orthorhombic Sc3As2S [Immm], at p = 15 GPa by HSE06 -> lowest zone-center optical phonon frequency (negative if imaginary) 116.5 1/cm